r2SCAN run on amorphous Al81Sr19 oxide (remark: a learned potential made the glass) finished: DC dielectric constant = 8.75
r2SCAN run on amorphous Si92Al8 oxide (remark: a learned potential made the glass) finished: DC dielectric constant = 3.91
r2SCAN+rVV10 run on a-Ta₀.₆₄Si₀.₂₃Hf₀.₁₃Ox (remark: a learned potential made the glass) finished: density (d) = 6.652 g/cc, elastic modulus (E) = 79.1 GPa, cation coordination number (mean) = 5.29, average bond length d_avg = 1.915 Å, per-atom formation energy = -3.07 eV/atom
r2SCAN with HSE06's shift run on a-Ge–As–Sb–Se (27 at.% Ge, 15 at.% As, 26 at.% Sb and 32 at.% Se) (remark: a learned potential made the glass; this method failed a lab check: Tauc gap, between like materials) finished: computed Tauc gap = 0.586 eV
r2SCAN with HSE06's shift run on a-Ge–Te–S (6 at.% Ge, 44 at.% Te and 50 at.% S) (remark: a learned potential made the glass) finished: index of refraction at 1550 nm = 3.546
r2SCAN+rVV10 run on a-Hf-Zr-Al-Si-O-N (cation ratio Hf:Zr:Al:Si = 35:29:20:16, N/(N+O) = 0.4) (remark: a learned potential made the glass) finished: density (d) = 6.457 g/cc, elastic modulus (E) = 152 GPa, cation coordination number (mean) = 5.40, average bond length d_avg = 2.043 Å, per-atom formation energy = -2.65 eV/atom
r2SCAN run on a-Hf-Al-Zr-O-N (cation ratio Hf:Al:Zr = 80:11:9, N/(N+O) = 0.19) (remark: a learned potential made the glass) finished: DC dielectric constant = 19.9
r2SCAN run on Cu–W–Al metallic glass (62 at.% Cu, 27 at.% W and 11 at.% Al) (remark: a learned potential made the glass) finished: density (d) = 11.45 g/cc, mean coordination number = 12.3, average bond length d_avg = 2.653 Å, per-atom formation energy = 0.200 eV/atom
r2SCAN with HSE06's shift run on amorphous Ta58Zn31Ti11 oxide (remark: a learned potential made the glass) finished: computed Tauc gap = 4.55 eV, index of refraction at 633 nm = 2.131
r2SCAN+rVV10 run on amorphous Sn46In24Ge22Al8 oxide (remark: a learned potential made the glass) finished: density (d) = 5.933 g/cc, elastic modulus (E) = 111 GPa, cation coordination number (mean) = 5.39, average bond length d_avg = 2.023 Å, per-atom formation energy = -1.85 eV/atom
r2SCAN run on a-Si₀.₆₁Mg₀.₃₉Ox (remark: a learned potential made the glass) finished: DC dielectric constant = 5.85
r2SCAN run on a-In-Ga-O (cation ratio In:Ga = 73:27) (remark: a learned potential made the glass) finished: DC dielectric constant = 14.5